Within r2SCAN+rVV10, the reaction N-GaEt2* + NH3 → N-GaEt(NH2)* + C2H6 (co-reactant's ligand exchange; following N-H* + GaEt3 → N-GaEt2* + C2H6; the grafted Ga is bonded to one N and one NH2 of the surface) on NH2/NH-terminated β-Si3N4(0001) (6.0 NH2 nm⁻², 6.0 NH nm⁻²) (in-plane supercell area 1.50 nm²) is found to have a ZPE contribution to the surface reaction barrier E_a, referenced to the adsorbed reactant of -0.13 eV, a zero-point correction to E_TS, with the separated reactants as the zero of energy of -0.06 eV, a ZPE correction to the adsorption energy of the unreacted adsorbed state of 0.07 eV and a ZPE(separated products) − ZPE(separated reactants) of 0.09 eV.